Simulation summary

* tetragonal CuO2Sr, lead incorporated on the strontium sublattice, 1 in 8: r²SCAN average DOS within approximately ±0.4 eV of the Fermi level 0.202 states/eV per atom
* CuAu-I-type MnPt, magnesium incorporated on the manganese sublattice, 1 in 16: r²SCAN cell parameter a 2.857 Å, unit-cell edge length c 3.635 Å, average distance from the dopant site to its 12 nearest neighbors 2.777 Å, volumetric strain based on volume per atom 0.368 %
* calcium iridate (space group R-3, no. 148), (0001) surface plane, 9.7 Å film: optB88-vdW average DOS within approximately ±0.2 eV of the Fermi level 0.516 states/eV per atom, spin polarization near the Fermi level -73.31 %, maximum site-projected spin moment 0.583 μB
* AlBNP (space group P3m1, no. 156), (11-20) surface plane, 6.3 Å film: HSE06 E_surf 1.39 J/m2
* Ge11Si (space group R3, no. 146), neutral missing germanium atom (site 6 of 7), 48-atom cell, Si-rich: SG4 (remark: doubtful: it includes the strain energy of another functional's geometry) E_form 2.37 eV
* Cu2InMnSe4 (space group I-42m, no. 121), cobalt incorporated on the manganese sublattice, 1 in 4: MACE-MPA-0 (machine-learned potential) substitution energy 0.95 eV
* MgMoO6Sc2 (space group R3, no. 146): PBEsol+DMFT maximum PM-phase persistent d-shell moment 1.745 μB, maximum instantaneous local moment of a d shell 2.116 μB
* AlCTa2 MAX phase, silver incorporated on the tantalum sublattice, 1 in 16: r²SCAN+SOC substitution energy 3.28 eV